DFT results

Within r2SCAN+rVV10, the trigonal NiPtS₂Cl₂(0001) surface in No. 164 is found to have a surface energy of 0.1 J m-2.
Within HSE06, monoclinic nickel titanium oxide (NiTi₂O₅) in No. 15 is found to have a calculated band-gap energy of 3.5 eV.
Within r2SCAN, scheelite lutetium vanadate is found to have a calculated density of 7.09 g/cc, an energy relative to the most stable decomposition products of 21 meV per atom and a cohesive energy of 6.62 eV per atom. When LuVO4 (zircon type, I41/amd) is measured, the density is 6.23 g/cm³.
Within r2SCAN+rVV10, monoclinic Cs₂GeSbOS₃I in No. 4 is found to have a net magnetization of 0.0 μ_B/atom.
orthorhombic diindium triselenide in No. 33 was studied in r2SCAN+rVV10, where its net magnetization equals 0.0 μ_B/atom.
rhombohedral antimony tritelluride was studied in HSE06, where its calculated direct band gap equals 0.48 eV.
Within r2SCAN, monoclinic yttrium tungstate in No. 15 is found to have a formation enthalpy of -2.9 eV per atom. Experiment gives Y2W3O12 (Pbcn) a formation enthalpy of -4740 kJ/mol.
A (123̄2) slab of rhombohedral titanium molybdenum carbide (Ti₃Mo₄C₇) in No. 146 was studied in r2SCAN, where its surface energy equals 1.4 J m-2.